First-principles data

MoSSe, two-dimensional crystal by HSEsol (remark: doubtful) -> E_vac − E_VBM 6.52 eV
magnesium alanate, two-dimensional crystal by HSE06 -> E_vac − E_VBM 8.70 eV
antimony telluride, two-dimensional crystal by HSE06 -> E_vac − E_VBM 5.17 eV
molybdenum ditelluride, two-dimensional crystal, +0.5% equibiaxial in-plane strain by HSE06 -> E_vac − E_VBM 5.24 eV